First-principles data

| Crystal | Case | Theory | Remark | Result |
|---|---|---|---|---|
| amino-functionalized (001) facet of monoclinic-phase HfO2, carrying 3.8 NH2 bridges and 3.8 OH bridges per nm² | F atom (in F2N; bonded to N; F-N 1.44 Å) of reacted NF3 (split into F2N (on N) and F (on Hf)), adsorption density 0.95 nm⁻² | HSE06 ΔSCF on r2SCAN+rVV10 geometries | not checked against measurements; the surface is metastable, as it has a lower form; other products may be lower; less sure, as electrons probably drifted into a level that the hole pulls down | chemical shift ΔE_b of the fluorine 1s binding energy relative to fluorine bonded to nitrogen in NF3 vapour -3.51 eV |
| clean AlN(10-10) | F atom (in C5H2F5O2; bonded to C, and to Al of the surface) of reacted hexafluoroacetylacetone (enol) (split into C5H2F5O2 (on Al and N) and F (on Al)), adsorption density 1.08 nm⁻² | HSE06 ΔSCF on r2SCAN+rVV10 geometries | not checked against measurements; other products may be lower | F 1s binding energy shift with respect to F bonded to C in Hhfac vapor, average of 3 like atoms -1.53 eV |
| clean RuAl(110) | F atom (bonded to Ta; F-Ta 1.88 Å) of intact adsorbed TaF5, adsorption density 1.00 nm⁻² | r2SCAN ΔSCF on r2SCAN+rVV10 geometries | not checked against measurements; a charge-transfer final state, so the main line may lie higher | ΔE_B(F 1s) + Φ(adsorbate-free surface), relative to the average over 5 F bonded to Ta in gaseous TaF5 -4.34 eV; final-state (screening) part of the F 1s shift (relative to F bonded to Ta in gaseous TaF5, a mean over 5 such atoms, after adding the adsorbate-free surface's work function) -2.54 eV |
| uncovered (111) face of CoSi2 with a terminal silicon–cobalt–silicon trilayer | F atom (bonded to Mo; 3.0 Å above the adsorbate-free surface's top heavy atom) of intact adsorbed MoF6, adsorption density 0.91 nm⁻² | RPBE ΔSCF on r2SCAN+rVV10 geometries | not checked against measurements; partly dissociated, with a bond stretched by over 18%; at best metastable, as a reacted form is lower | F 1s binding energy shift relative to F bonded to Mo in gas-phase MoF6 (work function of the adsorbate-free surface added) -4.09 eV |